First-principles data

compound	symmetry	method	remark	ΔHf [eV atom⁻¹]
Sr4Sn3O10	I4/mmm	DFT (PBEsol)	-	-2.39
Ti3SiGe	Cmcm	optB88-vdW	doubtful: it includes the strain energy of another functional's geometry	-0.40
Pt5NiPdSi2	I-4m2	PET-OMat-S (machine-learned potential)	-	-0.37
Pt7Ge4	Imm2	MACE-MPA-0 (machine-learned potential)	-	-0.27
Ni2SiSe4	Fd-3m	DFT (PBEsol)	-	-0.26
Co3Cu2In	C2/m	DFT (PBEsol)	-	0.20
Rb2MnBr4	I4/mmm	DFT (PBEsol)	not the ground state	-1.44
La6BiSbO6	Cm	r2SCAN meta-GGA	-	-3.12
LiAgHgSnS3Te	Cc	PET-OMat-S (machine-learned potential)	-	-0.38
ZnAl2SnN4	Cm	HSE06 hybrid DFT	-	-0.68
Zr8Fe2InGa5	I4/mmm	r2SCAN+rVV10	-	-0.39
WMo2	P-1	PET-MAD-S 1.6 (machine-learned potential)	-	0.00
InGa3SbAs3	P1	DFT (PBEsol)	-	-0.21
CaCuCl4	I4/mcm	r2SCAN meta-GGA	-	-1.67
Fe3Co3Ni	I4mm	DFT (PBEsol)	-	0.02
V2Mn3Al	P4/mmm	DFT (PBEsol)	-	-0.30
Al4PNSb2	I-42m	SCAN	doubtful: it includes the strain energy of another functional's geometry	-0.43
C14H18Ag2Cl4N2	C2/m	rVV10	-	-0.21
MgZnO2	R-3m	r2SCAN meta-GGA	-	-2.30
C14H10N4Se4	P-1	DFT-LDA	doubtful: it includes the strain energy of another functional's geometry	0.09
scandium orthoniobate (ScNbO4)	C2/c	BLYP	doubtful: it includes the strain energy of another functional's geometry	-3.21
CaMgPb2P4	Ama2	AM05	doubtful: it includes the strain energy of another functional's geometry	-0.06
Ta5WV4	P4/mmm	r2SCAN meta-GGA	-	0.01
Ti8Co3Cu	C222	PET-OMat-S (machine-learned potential)	-	-0.20